formula & method & result \\
\hline
Ta(CH3OH)N adsorbed on N-terminated ε-TaN(10-11) & rev-vdW-DF2 & r(O–H) within the adsorbate 1.00 Å; r(Ta–N) within the adsorbate 1.90 Å \\
SiCl$_3$OH* on Si-terminated t-WSi$_2$(112) & rev-vdW-DF2 & r(O–H) within the adsorbate 0.98 Å; r(O–Si) within the adsorbate 1.62 Å; longest Si-Cl bond length in the adsorbate 2.06 Å \\
adsorbed CH$_3$C(CH)OH on the Ru/Si-terminated (110) surface of CsCl-type RuSi & rev-vdW-DF2 & r(O–H) within the adsorbate 0.99 Å \\
H2O adsorbed on Cu(111) & rev-vdW-DF2 & r(O–H) within the adsorbate 0.98 Å \\
CH$_3$CHOH adsorbed on the Co (0001) facet & rev-vdW-DF2 & r(O–H) within the adsorbate 0.98 Å \\